* Cl<sub>12</sub>KNaTc<sub>2</sub> (space group R-3m, #166): r2SCAN (remark: doubtful: the cell and its end members may not have kept one structure) enthalpy of mixing ΔH<sub>mix</sub> from the R-3m end members KTcCl<sub>6</sub> and NaTcCl<sub>6</sub> -5.843 meV/atom